At the r²SCAN+rVV10 with HSE06 band edges level, a film of ZrS₃(001) on CaMnO₃(100) shows a valence offset (film less substrate) of 0.58 eV and a conduction offset (film less substrate) of 0.64 eV.

According to r²SCAN+rVV10 with HSE06 band edges, a film of ZnO(11-20) on Lu₂WO₆(100) has a valence offset (film less substrate) of 1.75 eV and a conduction offset (film less substrate) of -0.47 eV.

According to r²SCAN+rVV10 with HSE06 band edges, a film of NaYS₂(0001) on Ag₂BaS₂(0001) has a valence offset (film less substrate) of -1.04 eV and a conduction offset (film less substrate) of 0.15 eV.

According to r²SCAN+rVV10 with HSE06 band edges, a film of rhombohedral BaTiO₃(11-20) on Mg₂Ge(111) has a valence offset (film less substrate) of -3.58 eV and a conduction offset (film less substrate) of -0.34 eV.

According to r²SCAN+rVV10 with HSE06 band edges, a film of Ta₂O₅(100) on AgScO₂(0001) has a valence offset (film less substrate) of -3.94 eV and a conduction offset (film less substrate) of -2.78 eV.

According to r²SCAN+rVV10 with HSE06 band edges, a film of PbZrO₃(001) on ZnSnAs₂(100) has a valence offset (film less substrate) of -1.87 eV and a conduction offset (film less substrate) of 1.02 eV.

At the r²SCAN+rVV10 with HSE06 band edges level, a film of Sm₂O₂S(0001) on SiC₂N₄(110) (remark: 4f levels left out) shows a valence offset (film less substrate) of 0.45 eV and a conduction offset (film less substrate) of -1.18 eV.

At the r²SCAN+rVV10 with HSE06 band edges level, a film of CaPtF₆(01-12) on GaPO₄(10-10) shows a valence offset (film less substrate) of 1.14 eV and a conduction offset (film less substrate) of -0.93 eV.

At the r²SCAN+rVV10 with HSE06 band edges level, a film of SiC(111)B [F-43m] on rhombohedral MoS₂(0001) shows a valence offset (film less substrate) of -0.25 eV and a conduction offset (film less substrate) of 0.56 eV.

According to r²SCAN+rVV10 with HSE06 band edges, a film of GdGaO₃(100) on CuAlS₂(110) (remark: 4f levels left out) has a valence offset (film less substrate) of -2.86 eV and a conduction offset (film less substrate) of -0.17 eV.

At the r²SCAN+rVV10 with HSE06 band edges level, a film of Ba₃V₂O₈(01-12) on AlAs(110) shows a valence offset (film less substrate) of -3.63 eV and a conduction offset (film less substrate) of -0.26 eV.

At the r²SCAN+rVV10 with HSE06 band edges level, Ia-3 Lu2O3(100) on P21/m TiS3(001) shows a valence offset (film less substrate) of -0.81 eV and a conduction offset (film less substrate) of 3.82 eV.

According to r²SCAN+rVV10 with HSE06 band edges, a film of SiC₂N₄(100) on Ba₂ZnAs₂(010) has a valence offset (film less substrate) of -3.09 eV and a conduction offset (film less substrate) of 1.36 eV.

At the r²SCAN+rVV10 with dielectric-dependent hybrid r²SCAN band edges level, a film of AlSb(110) on CuGaTe₂(110), lattice match 3 (remark: this method missed its lab check) shows a valence offset (film less substrate) of -0.07 eV and a conduction offset (film less substrate) of 0.48 eV.

At the r²SCAN+rVV10 with HSE06 band edges level, a film of BeO(10-10) on SnSe(010) [Cmcm] shows a valence offset (film less substrate) of -4.20 eV and a conduction offset (film less substrate) of 4.90 eV.

At the r²SCAN+rVV10 with HSE06 band edges level, a film of ZnTiO₃(0001) on Mg₄Nb₂O₉(0001) shows a valence offset (film less substrate) of -0.04 eV and a conduction offset (film less substrate) of -0.52 eV.